First-principles data

At the r²SCAN+SOC level, Ti4Rh in #166 shows an average DOS within approximately ±0.2 eV of the Fermi level of 0.978 states/eV per atom.

According to DFT (PBEsol), NbAg5 in P4/mmm has a frequency of the lowest Γ-point optical mode (negative values denote imaginary frequencies) of 56.12 cm^-1.

At the HSE06 hybrid DFT level, ordered VNiGe0.5Si0.5 in #99 shows a calculated band gap of 0.00 eV.

At the r2SCAN meta-GGA level, AgZnInSe3 in #8 shows a calculated lowest direct band-gap energy E_dir of 0.395 eV.

According to PBEsol+D3, CsKTe in #216 (remark: doubtful) has a directionally averaged hole effective mass (harmonic mean) of 2.593 m_e.

According to HSE06 hybrid DFT, ScGaO3 in #194 (remark: without LO-TO splitting) has a highest optical phonon frequency at Γ of 696 cm^-1.

According to r2SCAN meta-GGA, ordered BaScAgSe0.5S2.5 in #8 (remark: without LO-TO splitting) has a highest optical phonon frequency at Γ of 292 cm^-1.

According to WC, SrGaTaS5 in #15 (remark: doubtful: it includes the strain energy of another functional's geometry) has an E_f of -1.13 eV atom⁻¹.